bare RuAl(110), surface Ru atom (bonded to H, 6 Al and 4 Ru; 0.1 Å above the adsorbate-free surface's top heavy atom) beside reacted SiH(NMe2)3 (split into C6H18N3Si (on Ru) and H (on Ru)), coverage 1.00 per nm² by RPBE ΔSCF on r²SCAN+rVV10 geometries (remark: its lab check passed, but had no case like this; its calibration, in a metal, may not carry over; other products may be lower) => Ru 3d5/2 core-level binding energy relative to E_F (calibrated against one experimental peak) 278.61 eV
bare Ru(0001), surface Ru atom (bonded to 9 Ru, and to Cl of the adsorbate; level with the adsorbate-free surface's top heavy atom; one of 7 alike) beside reacted Si2Cl6 (split into ClSi (on Ru), 3 × Cl (on Ru) and Cl2Si (on Ru)), coverage 0.99 per nm² by RPBE ΔSCF on r²SCAN+rVV10 geometries (remark: its lab check passed, but had no case like this; other products may be lower) => Ru 3d5/2 core-level binding energy relative to E_F (calibrated against one experimental peak) 279.72 eV, ruthenium 3d5/2 core-electron binding energy shift (ΔCEBE) from the same level in the substrate -0.27 eV